Formula & System & Functional & Remark & Harmonic vibrational frequency (intensity-weighted average) [cm-1] & Harmonic wavenumber with deuterium substituted for hydrogen [cm-1] \\
\hline
NH$_{2}$/NH-terminated β-Si$_{3}$N$_{4}$(0001) (6.0 NH$_{2}$ nm⁻², 6.0 NH nm⁻²) & band of the symmetric N-H stretch of weakly hydrogen-bonded NH2 bonded to Si (2 modes per cell) at the reacting site after the step N-H* + Hf(MeCp)2Me(OMe) → N-Hf(MeCp)2(OMe)* + CH4, cell area 1.5 nm² & r2SCAN+rVV10 & such values missed their lab check in r2SCAN+rVV10; the product may have lower forms & 3487 & 2520 \\